First-principles data

Q: What does r²SCAN+D3(BJ)-ATM give for the point defect As<sub>O</sub> (next to 1 Mg and 3 Nb) in Mg<sub>3</sub>Nb<sub>6</sub>O<sub>11</sub> (#164) (substitution level 1/22)?
A: The energy of substitution is 6.28 eV.

Task: estimate the PET-MAD-S 1.6 (machine-learned potential) result for the point defect In<sub>Ga</sub> in GaAl<sub>5</sub> (#187) (substitution level 1/4).
Answer: energy of substitution 0.43 eV

Task: estimate the r²SCAN+rVV10+SOC result for the point defect I<sub>Se</sub> (site 2 of 4) in 4Hc-tantalum diselenide (substitution level 1/24) (remark: doubtful: it includes the strain energy of another functional's geometry).
Answer: energy of substitution 0.19 eV

Task: estimate the hybrid DFT (HSE06) result for F substituting for B in V3B2 (P4/mbm) (1 in 12).
Answer: energy of substitution 1.61 eV

Q: What does hybrid DFT (HSE06) give for the point defect Pt<sub>Au</sub> (3-fold site) in Sr<sub>3</sub>Au<sub>4</sub>Al<sub>2</sub> (#12) (substitution level 1/12)?
A: The energy of substitution is -0.79 eV.

Q: What does DFT-PBEsol give for the point defect Al<sub>Zn</sub> (4-fold site) in CrZnSF<sub>5</sub> (#1) (substitution level 1/4)?
A: The energy of substitution is -3.46 eV.

Task: estimate the vdW-DF2 result for the point defect Al<sub>Hg</sub> in silver mercury iodide (#111) (substitution level 1/4) (remark: doubtful: it includes the strain energy of another functional's geometry).
Answer: energy of substitution -1.53 eV

Q: What does DFT (r2SCAN) give for Ge substituting for Al (site 5 of 5) in In2GaAl5As8 (Pm) (1 in 10)?
A: The energy of substitution is 1.99 eV.